First-principles data

compound  system  theory  remark  result
bare anatase TiO2(101)  I atom (bonded to Ti of the surface) of reacted SiH2I2 (split into H2ISi (on O and Ti) and I (on Ti)), coverage 0.86 per nm²  PBEsol ΔSCF on r2SCAN+rVV10 geometries  not checked against measurements; other products may be lower  core-level I 3d5/2 binding-energy shift (relative to I bonded to Si in gaseous SiH2I2) -2.68 eV
pristine AlN (10-10) facet  I atom (bonded to Si) of intact adsorbed SiH2I2, adsorbed at an areal density of 1.08/nm²  r2SCAN ΔSCF on r2SCAN+rVV10 geometries  not checked against measurements; at best metastable, as a reacted form is lower  core-level I 3d5/2 binding-energy shift (relative to I bonded to Si in gaseous SiH2I2) -1.45 eV; initial-state part of the I 3d5/2 shift (relative to I bonded to Si in gaseous SiH2I2) -0.04 eV; final-state (screening) part of the I 3d5/2 shift (relative to I bonded to Si in gaseous SiH2I2) -1.41 eV